Computed values

## FeMo2Ta3 (P4/mmm), (110) face, 8.9 Å thick film
TM results
magnetic moment: 0.14 μB per atom

## GaFeCsF6 (P312), (11-20) face, 8.1 Å thick film
r²SCAN results
magnetic moment: 0.44 μB per atom

## AlMn (Pm-3m)
r2SCAN+rVV10 results
magnetic moment: 1.58 μB per atom

## Ru3MnV2 (P4/mmm), (101) face, 11.3 Å thick film
r²SCAN results
remark: not the ground state
magnetic moment: 0.89 μB per atom

## Bi2Mn2Ba (I4/mmm), (101) face, 4.3 Å thick film
r²SCAN results
remark: not the ground state
magnetic moment: 1.96 μB per atom

## Fe2GeO5 (Cmcm), (010) face, 9.8 Å thick film
r²SCAN results
magnetic moment: 1.24 μB per atom

## Ni5Pt6Mn (P2/m), (001) face, 12.9 Å thick film
r²SCAN results
magnetic moment: 0.88 μB per atom

## Co5Cr (P1)
OFR2 results
remark: doubtful
magnetic moment: 0.80 μB per atom

## Pd2Ti3 (P4/mmm), (101) face, 11.2 Å thick film
rMS-RPBEl results
magnetic moment: 0.27 μB per atom

## NpAs2 (P4/nmm), (100) face, 9.8 Å thick film
DFT-LDA results
magnetic moment: 0.94 μB per atom

## V2NiF12 (P-1), 2D form, layer count 1
r²SCAN results
magnetic moment: 0.13 μB per atom

## FeYF6 (C2/m), (100) face, 13.1 Å thick film
HISS results
magnetic moment: 0.62 μB per atom